InGaO3 in Cm, +2% uniaxial strain along [001] by PBE0@PBE => calculated VBM–CBM gap 3.41 eV [measured: unstrained InGaO3 (β-Ga2O3 type, C2/m): band gap = 3.3 eV (approximate)]
TiSn2SiO8 in P3m1, at 1 GPa by HSEsol => calculated VBM–CBM gap 4.91 eV
hexagonal CaPd5 in P6/mmm, +1.6% biaxial strain in the (0001) plane by RPBE => calculated VBM–CBM gap 0.00 eV
orthorhombic GeSi2O6 in C222, -1.5% uniaxial strain along [001] by HSE06@PBE => calculated VBM–CBM gap 6.58 eV
rhombohedral PbTiO3 in R3m by PBE => calculated VBM–CBM gap 2.15 eV
monoclinic Zr2NbAl9 in C2/m, on the lattice of Ti2NbAl9 by r2SCAN => calculated VBM–CBM gap 0.00 eV
monoclinic In2GaAlO6 in Cm by HSE06@PBE => calculated VBM–CBM gap 3.38 eV
tetragonal Na2Mg2CS in P4mm, -0.75% biaxial strain in the (001) plane by PBEsol => calculated VBM–CBM gap 0.71 eV
rhombohedral AgYS2 in R-3m by HSE06@PBE => calculated VBM–CBM gap 3.25 eV
tetragonal K2TaNbO6 in P4mm by HSE06@PBE => calculated VBM–CBM gap 3.47 eV [measured: KTa0.5Nb0.5O3 (alloy): band gap = 3.6 eV]
orthorhombic GaAl4Sb5 in Imm2 by PBE0@PBE => calculated VBM–CBM gap 2.15 eV [measured: Al0.8Ga0.2Sb (alloy, F-43m): band gap = 1.49 eV (300 K, cast ingot, p-type 8.6e17 to 2.8e18 cm-3, optical)]
monoclinic Hf2SnO6 in C2 by HSE06@PBE => calculated VBM–CBM gap 5.34 eV
GaP by PBE0 => calculated VBM–CBM gap 3.01 eV [measured: band gap = 2.26 eV (zinc blende, indirect)]
YScInN3 in P3m1 by PBE0 => calculated VBM–CBM gap 2.97 eV
tetragonal LaTaO4 in P-4m2 by PBE0@PBE => calculated VBM–CBM gap 4.61 eV
monoclinic SiCO4 in P2, +4.5% biaxial strain in the (001) plane, other dimensions held by PBE => calculated VBM–CBM gap 5.92 eV
HfZrS4 in Pmmn by LDA => calculated VBM–CBM gap 0.63 eV
trigonal AlB3N2P2 in P3m1 by HSE06@PBE => calculated VBM–CBM gap 1.75 eV
orthorhombic BiOBr in Pnma, +0.75% biaxial strain in the (001) plane by r2SCAN+D4 => calculated VBM–CBM gap 3.14 eV [measured: unstrained BiOBr (P4/nmm): optical gap = 2.64 eV (powder, indirect, diffuse reflectance Tauc plot)]
orthorhombic NbSiCSn in Pmm2 by r2SCAN => calculated VBM–CBM gap 0.00 eV
2H-SiC, -1.5% biaxial strain in the (10-10) plane by HSE06@PBE => calculated VBM–CBM gap 3.15 eV [measured: unstrained SiC (2H, P63mc): band gap = 3.2 eV]
orthorhombic Ta2O5 in Cmmm, at 7.5 GPa by PBE => calculated VBM–CBM gap 2.23 eV [measured: Ta2O5 (phase not stated) at ambient pressure: band gap = 4.2 eV (300 K)]
GeSi2N4 in P21/m, at 15 GPa by PBEsol => calculated VBM–CBM gap 4.13 eV
monoclinic Fe2GaP in P2_1 by r2SCAN+rVV10 => calculated VBM–CBM gap 0.00 eV
GaN in P63/mmc, at 3 GPa by GLLB-SC => calculated VBM–CBM gap 2.68 eV [measured: GaN (2H, P63mc) at ambient pressure: band gap = 3.44 eV (direct)]
rhombohedral Sn2WSiO8 in R3m by r2SCAN+rVV10 => calculated VBM–CBM gap 2.24 eV
B1 RbF by PBE0 => calculated VBM–CBM gap 8.21 eV [measured: band gap = 10.3 eV (rock salt, mostly low-temperature values)]
orthorhombic TaNiGeSi in Pmn2_1 by PBE => calculated VBM–CBM gap 0.00 eV
orthorhombic RuCoPtSi6 in Imm2 by r2SCAN (remark: doubtful: it relaxed to a cell whose proportions differ from the given one's by over 8%) => calculated VBM–CBM gap 0.00 eV
trigonal BeMg3O4 in P3m1 by HSE06@PBE => calculated VBM–CBM gap 5.68 eV
monoclinic Li2FeO3 in C2/m, -1% biaxial strain in the (001) plane by vdW-DF => calculated VBM–CBM gap 0.00 eV
tetragonal VMoN2 in P4/mmm, at 3 GPa by PBE => calculated VBM–CBM gap 0.00 eV